First-principles data

We ran DFT-HSE06 on rhombohedral ordered Mg₀.₆Zn₀.₄Se (No. 166) and found that its computed bandgap energy is 1.40 eV.